* iron trialuminide (FeAl3) in P42/mnm: r²SCAN median photon energy hν for optical transitions 2.937 eV
* scandium(III) telluride (Sc2Te3) in P-1, substitutional arsenic on the tellurium site (4-fold site), 1 in 18: HSE calculated max. energy gap near E_F 0.827 eV, calculated energy gap between occupied and unoccupied states 0.000 eV
* Mg2Zn5O7 in C2/m, substitutional gallium on the zinc site (site 1 of 3), 1 in 15: r²SCAN a-axis lattice constant 10.02 Å, lattice parameter b 3.020 Å, length of lattice vector c 9.032 Å, average of the 6 shortest interatomic distances from the doping site 2.039 Å, relative change in volume per atom 1.147 %
* Ba2Sn2Sb3 in P-1, neutral antimony-site vacancy (site 2 of 3), 28-atom cell, from the pure elements: optB88-vdW (remark: doubtful: it includes the strain energy of another functional's geometry) ΔE_f -0.10 eV